First-principles data

DFT (PBEsol) run on As4Ga2MgSn (space group I-42m, No. 121) finished: direction-averaged hole mass mh (harmonic mean) = 0.073 m_e, Hill-averaged shear modulus GH = 28.86 GPa, Hill Young's modulus EH = 74.63 GPa, C11 = 84.23 GPa, C12 = 47.28 GPa, C13 = 46.96 GPa
rSCAN run on Sr8N4O (space group F-43m) finished: direction-averaged hole mass mh (harmonic mean) = 0.686 m_e
mTASK run on Al3AsP2S3Zn3 (space group Cm, No. 8) finished: direction-averaged hole mass mh (harmonic mean) = 0.401 m_e
HLE16 run on In2Ga3PAs4 (space group Imm2) finished: direction-averaged hole mass mh (harmonic mean) = 0.103 m_e
DFT (r2SCAN) run on MnSe3Sn4Te2 (space group Cm, No. 8) (remark: doubtful: the gap is so narrow that the bands may be inverted) finished: direction-averaged hole mass mh (harmonic mean) = 0.213 m_e
DFT (r2SCAN) run on ordered Ba0.8Ca0.2Te (space group R-3m, No. 166) finished: direction-averaged hole mass mh (harmonic mean) = 0.507 m_e
r2SCAN+SOC run on ordered In0.25Ga0.25Al0.5P0.5Sb0.5 (space group Cm, No. 8) (remark: doubtful: the gap is so narrow that the bands may be inverted) finished: direction-averaged hole mass mh (harmonic mean) = 0.327 m_e
DFT (r2SCAN) run on In2Ga3P4As (space group Cm) finished: direction-averaged hole mass mh (harmonic mean) = 0.200 m_e
TASK run on MgPRb (space group P4/nmm, No. 129) finished: direction-averaged hole mass mh (harmonic mean) = 0.859 m_e
rMGGAC run on ordered PbSnSe1.5Te0.5 (space group Amm2, No. 38) finished: direction-averaged hole mass mh (harmonic mean) = 0.115 m_e
r2SCAN+D4 run on BaCaAs2 (space group P-6m2) (remark: doubtful: the gap is so narrow that the bands may be inverted) finished: direction-averaged hole mass mh (harmonic mean) = 0.682 m_e
DFT (LDA) run on PbGe2Br6 (space group C2/m) (remark: doubtful) finished: direction-averaged hole mass mh (harmonic mean) = 1.052 m_e
DFT (r2SCAN) run on Cu3NaS2Te2Zr (space group Cmm2, No. 35) finished: direction-averaged hole mass mh (harmonic mean) = 0.514 m_e, Hill-averaged shear modulus GH = 18.20 GPa, Hill Young's modulus EH = 47.56 GPa, Poisson's ratio (Voigt–Reuss–Hill average) = 0.306, longitudinal wave speed cL in a polycrystal = 3.649 km s⁻¹, transverse wave speed cT in a polycrystalline solid = 1.928 km s⁻¹
DFT (LDA) run on ordered Mg0.2Zn0.8Se0.2S0.8 (space group Cm, No. 8) finished: direction-averaged hole mass mh (harmonic mean) = 0.391 m_e
DFT (r2SCAN) run on ordered Rb0.5K0.5Ba2BiO5 (space group C2/m, No. 12) (remark: doubtful) finished: direction-averaged hole mass mh (harmonic mean) = 1.862 m_e
DFT (r2SCAN) run on AgAlCdHgS4 (space group Ama2, No. 40) finished: direction-averaged hole mass mh (harmonic mean) = 0.443 m_e, excess enthalpy over a mechanical mixture of Ama2 AgCd2AlS4 and Ama2 AgHg2AlS4 = -3.592 meV/atom
DFT (PBEsol) run on ordered KI1.5Br0.5 (space group C2/m, No. 12) (remark: doubtful) finished: direction-averaged hole mass mh (harmonic mean) = 1.640 m_e
DFT (PBEsol) run on BaI6InSrTl (space group R3, No. 146) finished: direction-averaged hole mass mh (harmonic mean) = 0.981 m_e, Hill-averaged shear modulus GH = 2.76 GPa, Hill Young's modulus EH = 7.80 GPa, C11 = 20.21 GPa, C12 = 15.69 GPa, C13 = 12.87 GPa
hybrid DFT (HSE06) run on Ba2BiHg2K2Sb (space group P-4m2, No. 115) finished: direction-averaged hole mass mh (harmonic mean) = 0.301 m_e, excess enthalpy over a mechanical mixture of F-43m KBaHgBi and F-43m KBaHgSb = 0.147 meV/atom
r2SCAN+rVV10 run on SnPb6GeSe8 (space group Cm) finished: direction-averaged hole mass mh (harmonic mean) = 0.516 m_e, Hill-averaged shear modulus GH = 12.50 GPa, Hill Young's modulus EH = 32.05 GPa, excess enthalpy over a mechanical mixture of C2/m Pb3GeSe4 and C2/m SnPb3Se4 = 0.350 meV/atom, Poisson's ratio (Voigt–Reuss–Hill average) = 0.282
DFT (r2SCAN) run on Cd2MgS2Te (space group P3m1, No. 156) finished: direction-averaged hole mass mh (harmonic mean) = 0.318 m_e
mTASK run on Al2CaTe4 (space group I422, No. 97) finished: direction-averaged hole mass mh (harmonic mean) = 0.340 m_e
DFT (r2SCAN) run on Mg2N3Ta (space group C2/c, No. 15) finished: direction-averaged hole mass mh (harmonic mean) = 0.615 m_e
r2SCAN+rVV10 run on H2S2SeTh2 (space group R-3m, No. 166), two-dimensional structure, 2-layer finished: direction-averaged hole mass mh (harmonic mean) = 1.017 m_e
DFT (r2SCAN) run on Br2HTl (space group I4/mcm, No. 140) finished: direction-averaged hole mass mh (harmonic mean) = 0.601 m_e
DFT (r2SCAN) run on F3GaRb (space group P-1, No. 2) (remark: doubtful) finished: direction-averaged hole mass mh (harmonic mean) = 5.203 m_e
WC run on ordered Cd0.25Hg0.25Zn0.5Se (space group Pm, No. 6) (remark: doubtful: the gap is so narrow that the bands may be inverted) finished: direction-averaged hole mass mh (harmonic mean) = 0.090 m_e
WC run on Ag3Cl4Li (space group I-42m, No. 121) finished: direction-averaged hole mass mh (harmonic mean) = 1.304 m_e
SOGGA run on NaLiNb2Se4 (space group P-3m1) finished: direction-averaged hole mass mh (harmonic mean) = 0.699 m_e
DFT (PBEsol) run on MgZnCd4S2Se4 (space group Cm) finished: direction-averaged hole mass mh (harmonic mean) = 0.281 m_e, excess enthalpy over a mechanical mixture of Cm MgZn5S2Se4 and Cm MgCd5S2Se4 = 4.005 meV/atom
SCAN+rVV10 run on Bi5SbSe3Te6 (space group Cm, No. 8) finished: direction-averaged hole mass mh (harmonic mean) = 0.199 m_e
DFT (r2SCAN) run on Ca6SiGeO2 (space group Fm-3m) (remark: doubtful: the gap is so narrow that the bands may be inverted) finished: direction-averaged hole mass mh (harmonic mean) = 0.062 m_e